Computed values

Calculations on trigonal Ga₆P₂AsSb₃ (space group P3m1) (+1% biaxial strain in the (0001) plane) with r²SCAN yield a calculated energy gap of 0.0 eV.

Calculations on AlB2 (space group P6/mmm) (+2% uniaxial strain along [1-100], other dimensions held) with HSE12 yield a calculated energy gap of 0.0 eV.

With evGW0@r2SCAN, we obtain for monoclinic Nb₃TaGa₄O₁₆ (space group C2) (-3.6% uniaxial strain along [001]) a calculated energy gap of 5.2 eV.

With HSE12, we obtain for hexagonal Fe₄BaO₇ (space group P6₃/m) (remark: not the ground state) a calculated energy gap of 3.3 eV.

With r²SCAN, we obtain for MnAl (space group P4/mmm) a calculated energy gap of 0.0 eV.

Calculations on CoPdNi4 (space group C2/m) (-1.5% uniaxial strain along [100]) with r²SCAN yield a calculated energy gap of 0.0 eV.

Calculations on trigonal In₂Ni₂Cu (space group P-3m1) with vdW-DF2 yield a calculated energy gap of 0.0 eV.

Calculations on α-CsReO4 (space group I41/amd) with DFT-LDA yield a calculated energy gap of 4.3 eV.

With HSE06+D3(BJ), we obtain for TiV3S5Te3 (space group P3m1) a calculated energy gap of 0.0 eV.

With AM05, we obtain for orthorhombic CaSrBa₂P₂O (space group Immm) a calculated energy gap of 0.5 eV.

With DSH, we obtain for trigonal Li₂TeCl₆ (space group P-31m) (+4.5% uniaxial strain along [1-100]) a calculated energy gap of 4.5 eV.

With HSE12s, we obtain for CsAuBr2 (space group P4/nmm) a calculated energy gap of 1.9 eV.

With TM, we obtain for monoclinic InAuPd₄ (space group C2/m) (+1.6% biaxial strain in the (001) plane) a calculated energy gap of 0.0 eV.

With HSE, we obtain for Ta3Au3Zn3Al2Ga (space group P-1) a calculated energy gap of 0.0 eV.

Calculations on rhombohedral AgRuF₆ (space group R-3) (-2.4% uniaxial strain along [0001]) with SCAN (remark: doubtful: the run may have ended in a false, metastable or unconverged electronic or spin state) yield a calculated energy gap of 0.0 eV.

Calculations on RuTeCl (space group P-1) (P-1 order with 54% unlike pairs) with N12 (remark: doubtful: the cells may differ in a second way, such as a distortion that only some of them made, so their differences needn't come from the stated change) yield a calculated energy gap of 0.2 eV.

With HSE, we obtain for tetragonal Hg₄CdS₅ (space group I-4) a calculated energy gap of 0.7 eV.

Calculations on tetragonal InAlAu₂Ti₂ (space group P-4m2) with HSE yield a calculated energy gap of 0.9 eV.

With GGA-PBEsol, we obtain for Ti5Pb3 (space group P63/mcm) a calculated energy gap of 0.0 eV.

With GGA-PBEsol, we obtain for hexagonal RuZrSi (space group P-62m) a calculated energy gap of 0.0 eV. In experiments on it, the band gap is 0 eV (Fe2P type, a metal, no gap).

Calculations on monoclinic Ca₄SbBr₅ (space group C2/m) (+3% uniaxial strain along [010], other dimensions held) with HSE yield a calculated energy gap of 2.4 eV.

With HSE, we obtain for tetragonal MgHg₂STe₂ (space group I-4m2) a calculated energy gap of 1.1 eV.

Calculations on orthorhombic PtRuTa₂ (space group Cmmm) (+1.6% uniaxial strain along [001]) with r²SCAN yield a calculated energy gap of 0.0 eV.

With M06-HF, we obtain for wurtzite-stannite copper zinc tin sulphide (+2.4% biaxial strain in the (010) plane) a calculated energy gap of 7.1 eV.